Simulation summary

Q: What does RPBE on rescaled r2SCAN geometries give for a free-standing 0.41 nm thick (100) film of Ag [Fm-3m] (2 atomic layers)?
A: The density of states at the Fermi level is 0.338 states/(eV atom).

Task: estimate the r2SCAN+rVV10 result for aniline adsorbed on amorphous TiO2 with 4.1 OH per nm² (1.46 nm² cell) (remark: one patch of a glass that a learned potential made).
Answer: change in the cell's dipole moment on adsorption (positive if its positive end points outward) 0.27 e Å, zero-point correction to the adsorption energy 0.08 eV and harmonic entropy of adsorption (250 °C, 1 bar) -187 J/(mol K)

Task: estimate the r2SCAN result for a single O atom inserted into amorphous W₂C (in one cell, at the most stable site, with nearby atoms W 2.12, W 2.17, W 2.18, W 2.18, W 2.23 Å away) (remark: a learned potential made the glass).
Answer: vibrational frequency of O in the fixed host (lowest of three modes) 424 cm⁻¹, vibrational frequency of O in the fixed host (middle of three modes) 447 cm⁻¹ and vibrational frequency of O in the fixed host (highest of three modes) 564 cm⁻¹

Task: estimate the HSE06 result for an adatom of Au on free-standing monolayer SnO.
Answer: highest stable charge 1 e and lowest stable charge -1 e

Q: What does LAK on r2SCAN geometries give for a Zn atom (bonded to 5 O; 3.98 Å from the defect) at interstitial H (charge -1; as H on metal; nearest metals Zn at 1.7 Å, Ga at 1.7 Å, Zn at 2.9 Å, Zn at 3.0 Å and In at 3.3 Å) in a-InGaZnO (In:Ga:Zn = 1:1:2) (remark: such values missed their lab check; a learned potential made the glass; usually not the lowest form at this charge; includes a lasting rearrangement of the glass)?
A: The quadrupole coupling C_Q of ⁶⁷Zn is 17.7 MHz.

Task: estimate the r2SCAN on HSE06 geometries result for B on Si's site next to N on O's site in alpha-quartz SiO2 [P3221] (charge -1, spin 1/2, about C1 symmetry, nucleus: N with 1 B at 1.53 Å and 1 Si at 1.69 Å, part of the defect and with the most spin).
Answer: quadrupole coupling eQVzz/h of ¹⁴N 5.67 MHz and net spin on the atom (in its Voronoi cell) 0.864 electrons

Task: estimate the HSE06 result for H on O's site in monoclinic ZrO2 [P21/c] (on the 4e site with 3 Zr + 1 O neighbours at a mean 2.21 Å, with the pure elements as reservoirs) (remark: not checked against measurements).
Answer: formation energy with Fermi level in mid gap 3.43 eV, most stable charge with Fermi level in mid gap 1 e, formation energy with Fermi level at valence band top (charge +1) 0.80 eV, formation energy with Fermi level at valence band top (charge 0) 5.71 eV and formation energy with Fermi level at valence band top (charge -1) 10.84 eV

Task: estimate the a collision-limit estimate on PBE0-D3(BJ) result for the gas-phase reaction TeHCl → TeH + Cl (remark: not checked against measurements; spin-orbit coupling is treated only roughly).
Answer: log10 of an upper bound on the high-pressure rate constant in s⁻¹ (200 °C) -12.1, log10 of an upper bound on the high-pressure rate constant in s⁻¹ (300 °C) -7.3 and log10 of an upper bound on the high-pressure rate constant in s⁻¹ (400 °C) -4.0